Rb2Y4Cu4S9 (space group #12); HSE06; theoretical least direct gap: 2.03 eV; theoretical band gap with spin-orbit coupling: 1.87 eV
Hf2MoNi (space group #123); r2SCAN; resistivity times mean free path along worst axis: 15.3 ×10⁻¹⁶ Ω m²
ZrPt9Sn2 (space group #123); r2SCAN; elastic constant (C11): 301 GPa; elastic constant (C12): 189 GPa; elastic constant (C13): 188 GPa; elastic constant (C33): 294 GPa; elastic constant (C44): 86.1 GPa; elastic constant (C66): 95.6 GPa
Ag2Sc2ZrS6 (space group #162); r2SCAN; bulk over shear modulus: 3.16; longitudinal sound speed: 4.66 km/s; transverse sound speed: 2.20 km/s; mean sound speed: 2.47 km/s; Debye temperature: 268 K; minimum lattice thermal conductivity: 0.67 W/(m K)
Ca3InBi2N (space group Immm); r2SCAN+rVV10; elastic constant (C44): 11.4 GPa; elastic constant (C55): 11.4 GPa; elastic constant (C66): 45.5 GPa
Na3Cu(CO3)(PO4) (space group #11); r2SCAN+U; electrons per atom (filled shells, O 2p): 5.0; band centre from the valence band top (filled shells, O 2p): -2.94 eV
FrNi2Se3 (space group #166); r2SCAN+rVV10; energy above hull: 2 meV/atom; density: 6.26 g/cm³; formation energy with spin-orbit coupling: -0.647 eV/atom
ScPd14In (space group #123); r2SCAN; resistivity times mean free path along worst axis: 14.3 ×10⁻¹⁶ Ω m²
Rb2AsI5 (space group #107); r2SCAN+rVV10; mean Bader charge (Rb): 0.85 e; mean Bader charge (As): 0.62 e; mean Bader charge (I): -0.47 e
ZrNbGe (space group P4/nmm); r2SCAN; interband ε2 (0.5 eV): 44; interband ε2 (0.75 eV): 37; interband ε2 (1 eV): 33; interband ε2 (1.25 eV): 31; interband ε2 (1.5 eV): 24; interband ε2 (2 eV): 18
CuAl5Se8 (space group C2); r2SCAN; mean Bader charge (Cu): 0.41 e; mean Bader charge (Al): 2.21 e; mean Bader charge (Se): -1.43 e
CsIr2Sb2 (space group I4/mmm); r2SCAN+rVV10; unscreened plasma energy of free electrons: 3.12 eV; least unscreened plasma energy over polarisations: 1.76 eV; lowest plasmon: 0.83 eV; width of clear window above plasmon: 0.00 eV; sunlight absorbed by an opaque piece: 61 %; daylight through a 10 nm film: 30 %